First-principles data

[r²SCAN (on a learned potential's structures, which DFT didn't relax again where its forces were small, with any size correction from that potential's own relaxations)] Hf3SnO8 [P-1, triclinic], ion: Cu, by: interstitial, directions: 1: lowest energy barrier for long-range migration of interstitial Cu = 1.571 eV